Computed values

Formula & Symmetry & Method & Result \\
\hline
YAu4Sb & F-43m & r2SCAN meta-GGA & mean Y Bader volume 15.7 Å³; mean Au Bader volume 20.6 Å³; mean Sb Bader volume 26.6 Å³ \\
AuNbF10 & P-1 & r2SCAN+rVV10 shifted to the HSE06 gap & long-wavelength refractive index 1.70; ε_∞ 2.90; real refractive index (589 nm) 1.74; birefringence Δn at long wavelengths 0.022; birefringence (λ = 589 nm) 0.024; constringence 29 \\
Ni3Cu2Al2 intermetallic & #12 & r2SCAN meta-GGA & absorption cross section per particle volume (C_abs/V) for a small sphere immersed in water, 400 to 700 nm 22 μm²/μm³; absorption cross section per particle volume (C_abs/V) for a small sphere immersed in water, 700 to 1350 nm 4.4 μm²/μm³ \\
aluminum tin sulfide (AlSnS2) & #166 & r2SCAN meta-GGA & formation energy per atom -0.83 eV atom⁻¹ \\